Simulation summary

Sn$_{3}$PbSe$_{2}$Te$_{2}$ in #139 / LDA / lattice parameter a: 6.097 Å / ρ: 7.150 g/cm3 / longest Se bond length in the first coordination shell: 3.050 Å
Ga2Al2N3Sb in Pm, -2.25% biaxial strain in the (001) plane / r2SCAN / cell volume per atom: 14.4 Å³ per atom
CrF2 in P21/c, +2.25% uniaxial strain along [100], other dimensions held / LAK / net magnetization: 1.33 μB/atom
KCuH$_{3}$ in #140, +2.4% [110] uniaxial strain / WC (remark: doubtful: it relaxed to a cell whose proportions differ from the given one's by over 8%; without LO-TO splitting) / highest-frequency Γ mode without LO–TO splitting: 1615 1/cm
MgCdTi4O8 in F-43m / MACE-MPA-0 (machine-learned potential) / cell volume per atom: 11.7 Å³ per atom
Y$_{2}$GeSnO$_{7}$ in #8, biaxially strained by -0.75% in the (010) plane / HSE06@PBE / theoretical band gap: 5.06 eV
VN in P63/mmc / PBEsol / lattice parameter a: 2.743 Å / unit-cell edge length c: 5.104 Å / ρ: 6.485 g/cm3 / mean nearest-neighbour distance: 2.034 Å / shortest bond length from V to its first coordination sphere: 2.034 Å / longest V bond length in the first coordination shell: 2.034 Å [observed: VN (cubic, Fm-3m): density = 6.08 g/cm³ (theoretical density)]
IrRhNiAl$_{3}$ in #156 / LAK / DOS near E$_{F}$ (about ±0.2 eV): 0.516 states/eV per atom